Simulation summary

1. beryllium selenide, sheet: HSE06 electron affinity 2.36 eV
2. MgRh2Si [Fm-3m], neutral Si-on-Mg antisite, 32-atom cell: GGA-PBEsol density of states within about 0.4 eV of the Fermi level 0.503 states/eV per atom
3. Rb2NiBr4Cl2 [No. 139]: GGA-PBEsol formation energy -1.15 eV per atom
4. Mn8Si [I4/mmm], neutral Si-on-Mn antisite (next to 11 Mn and 1 Si), 27-atom cell, Mn-rich: BEEF-vdW (remark: doubtful: it includes the strain energy of another functional's geometry) formation energy -0.89 eV
5. BaMg2PNO8 [No. 143]: GGA-PBEsol electron effective mass 0.52 electron masses
6. AgCu5 [No. 65], (0 1 0) slab, 16.4 Å film: r²SCAN+SOC work function 4.49 eV
7. rhombohedral KO3I [No. 160]: MACE-MPA-0 (machine-learned potential) formation energy -1.16 eV per atom; vs measured: KO3I (P1): formation enthalpy = -1.05 eV/atom (298 K)
8. Ir3Pt [No. 139], Ni replacing Pt, 1 in 8: HSE06 substitution energy 0.09 eV
9. Y8CN3 [No. 166], neutral C vacancy, 48-atom cell: TM density of states within about 0.4 eV of the Fermi level 0.816 states/eV per atom
10. K3NaP2O6F2 [P-3m1], neutral K vacancy (6-fold site), 28-atom cell, from the pure elements: GGA-PBEsol formation energy 5.05 eV
11. In2Ga3BAs6 [Pm]: GGA-PBEsol volume 22.8 Å³ per atom
12. ordered Hf0.5Ti2.5N2 [No. 2]: GAM density of states within about 0.4 eV of the Fermi level 0.546 states/eV per atom